Calculated properties

Calculations on FeCoNi₂B₄ (Pm) (-3.6% uniaxial strain parallel to [100]) with GGA-PBE yield a longest center-to-vertex distance in the B coordination polyhedron of 1.810 Å and an average transverse strain of 1.234 %.